Compound	Symmetry	Case	Theory	Result
CdNbPd2	P4/mmm	-	BEEF-vdW	mean density of states in a window of roughly ±0.2 eV centred on E_F 0.534 states/eV per atom; average band velocity magnitude at E_F 4.957 10⁵ m/s; polycrystalline shear modulus in the Voigt-Reuss-Hill approximation 53.79 GPa; VRH Young's modulus 142.0 GPa; elastic stiffness c11 230.7 GPa; elastic stiffness c12 66.64 GPa
HfTaSi2C4	P3m1	-	HSE06	mean density of states in a window of roughly ±0.2 eV centred on E_F 0.201 states/eV per atom
Pb2Ge3	R3m	-	HSE06	mean density of states in a window of roughly ±0.2 eV centred on E_F 0.093 states/eV per atom
VWPt6	P-6m2	-	HSE06	mean density of states in a window of roughly ±0.2 eV centred on E_F 0.254 states/eV per atom
TiMo2VSi4	Pmm2	-	r2SCAN+D3(BJ)+SOC	mean density of states in a window of roughly ±0.2 eV centred on E_F 0.518 states/eV per atom
ZrTa2Ga4	I4/mmm	-	optB88-vdW	mean density of states in a window of roughly ±0.2 eV centred on E_F 0.269 states/eV per atom
Zr6PtSb2	P-62m	(11-20) biaxial strain, ε = +3.6%	HSE06	mean density of states in a window of roughly ±0.2 eV centred on E_F 0.561 states/eV per atom; ΔE vs. the undeformed cell 37.55 meV/atom; average in-plane stress (tensile positive) 7.022 GPa
CaScCu2Sn2	P-3m1	-	PBEsol	mean density of states in a window of roughly ±0.2 eV centred on E_F 0.449 states/eV per atom; polycrystalline shear modulus in the Voigt-Reuss-Hill approximation 40.47 GPa; VRH Young's modulus 100.9 GPa; elastic stiffness c11 162.5 GPa; elastic stiffness c12 54.32 GPa; elastic stiffness c13 34.12 GPa
AuMgCu2	P4/mmm	lattice fixed to that of AuAgCu2	OFR2	mean density of states in a window of roughly ±0.2 eV centred on E_F 0.321 states/eV per atom; average band velocity magnitude at E_F 9.365 10⁵ m/s
YZrFeAl3	R3m	-	r2SCAN	mean density of states in a window of roughly ±0.2 eV centred on E_F 0.664 states/eV per atom; spin polarization near E_F -13.95 %; largest local spin magnetic moment μ_spin 2.757 μB
BaIn2Ga2	I4/mmm	(110) biaxial strain, ε = +1.2%	PBEsol+SOC	mean density of states in a window of roughly ±0.2 eV centred on E_F 0.277 states/eV per atom
ZnLaRu2Ge2	P4mm	-	r2SCAN+rVV10	mean density of states in a window of roughly ±0.2 eV centred on E_F 0.372 states/eV per atom
HfTi2C2	R-3m	-	WC	mean density of states in a window of roughly ±0.2 eV centred on E_F 0.569 states/eV per atom
Zr4SnC2Se	P-6m2	-	HSE06	mean density of states in a window of roughly ±0.2 eV centred on E_F 0.310 states/eV per atom
NiCu2	P-3m1	+0.75% [11-20] uniaxial strain	OFR2	mean density of states in a window of roughly ±0.2 eV centred on E_F 0.589 states/eV per atom; average band velocity magnitude at E_F 4.799 10⁵ m/s; ΔE vs. the undeformed cell 0.406 meV/atom; uniaxial stress (+ tensile, − compressive) 1.608 GPa
InGa2Al	R-3m	-	PBEsol	mean density of states in a window of roughly ±0.2 eV centred on E_F 0.425 states/eV per atom; average band velocity magnitude at E_F 11.82 10⁵ m/s; elastic stiffness c11 68.58 GPa; elastic stiffness c12 46.30 GPa; elastic stiffness c13 50.57 GPa; elastic stiffness c33 69.95 GPa